Q: What does HSE06@PBE give for Na₆S₅O (space group P31m, trigonal) (-1% (0001) biaxial strain)?
A: The calculated minimum direct band gap is 2.521 eV.

Q: What does PBE0 give for the cesium copper bromide CsCuBr₃ (space group C222₁, orthorhombic)?
A: The calculated minimum direct band gap is 1.391 eV.

Q: What does HSE give for the scandium indium gallium nitride Sc₄InGaN₆ (space group Pm, monoclinic)?
A: The calculated minimum direct band gap is 2.217 eV.

Q: What does HSE06@PBE give for a two-dimensional (2D) nanosheet of lead bromide PbBr₂?
A: The calculated minimum direct band gap is 4.020 eV.

Task: estimate the HSE06@PBE result for the yttrium magnesium zinc sulfide Y₄MgZnS₈ (space group F-43m, cubic) (-0.75% axial strain in the [111] direction).
Answer: calculated minimum direct band gap 2.158 eV

Q: What does GGA-PBEsol give for a two-dimensional (2D) nanosheet of Ge₄P₂BrCl (ΔL/L_0 = +6% along the in-plane direction orthogonal to a shortest lattice vector, other dimensions clamped)?
A: The calculated minimum direct band gap is 1.365 eV.

Q: What does GGA-PBEsol give for the cadmium zinc sulfide CdZnS₂ (space group P3m1, trigonal)?
A: The calculated minimum direct band gap is 1.196 eV.

Task: estimate the PBE0 result for K₂Ge₂Se₅ (space group P2₁/m, monoclinic).
Answer: calculated minimum direct band gap 3.572 eV

Q: What does DFT-LDA give for the potassium sodium gallium chloride K₂NaGaCl₆ (space group Fm-3m, cubic)?
A: The calculated minimum direct band gap is 2.629 eV.

Q: What does HSE give for the tantalum vanadium molybdenum oxide TaVMo₂O₁₁ (space group R3m, rhombohedral)?
A: The calculated minimum direct band gap is 2.485 eV.

Task: estimate the PBEsol+D3(BJ) result for a two-dimensional (2D) nanosheet of Bi₂Se₂Te.
Answer: calculated minimum direct band gap 1.363 eV

Experimentally, unstrained BaS (NaCl structure, Fm-3m) has a smallest direct gap of 3.94 eV (2 K, at X).
Task: estimate the GW (G0W0 from PBEsol) result for the barium sulfide BaS (space group P6₃/mmc, hexagonal) (+2.4% axial strain in the [1-100] direction).
Answer: calculated minimum direct band gap 3.700 eV